amorphous carbon-doped silicon oxide (SiCOH) with a methyl/Si molar ratio of one third (represented by Si₃₀C₁₀O₅₅H₃₀), reaction Si-CH3 + HBr → Si-Br + CH4 of one molecule with one Si-CH3 bond, one representative site, d(Si–C) = 1.83 Å, attacked Si bound to 3 O + 1 C, leaving C to 3 H + 1 Si, ∠Si–C–X = 110°, 111°, 111° by r²SCAN on r²SCAN+rVV10 geometries (remark: barely checked against measurements; the glass is a bond-switching model; probably about 0.2 eV too low, to judge by coupled cluster on molecules) => ΔE‡ (relative to the separated gas molecule and glass) 2.03 eV, ΔE‡ relative to the molecule's lowest minimum beside the bond 1.88 eV
α-quartz SiO₂(101̄0) with 7.6 vicinal silanols per nm², etch step (*O)3SiF + HF(g) + NH3(g) → (*O)2SiF2 + *OH + NH3(g) (HF breaking the Si-O back bond, with NH3 as the proton's relay), 1.31 nm² surface cell by HSE06-D3(BJ)//r²SCAN+rVV10 (remark: r2SCAN+rVV10 missed its lab check on barriers; a higher saddle may lie on the way; the reference surface relaxed to a lower form) => ΔE_TS vs. isolated reactants -0.03 eV, backward barrier from the surface-bound products 0.09 eV